Simulation summary

a mean-field microkinetic model on optB88-vdW//rev-vdW-DF2 (worse than guessing on published processes) gives the CpRh(COD)/O3/H2 thermal ALD process for Rh on Rh(211) (doses: 10 Pa for 2 s then 100 Pa for 10 s then 100 Pa for 10 s, with 5 s purges, cod: 1,5-cyclooctadiene) (remark: this model missed its lab check; every site acts as a step edge in the model; the precursor already loosens a ligand as it lands; the model has no sink for the precursor's carbon, so any that stays limits growth; saturation is unsure, as dense layers rebuild the surface; no growth of Rh; that may be false, as this functional puts deposition too far uphill) a net Rh growth per cycle (100 °C) of 0.00 atoms/nm².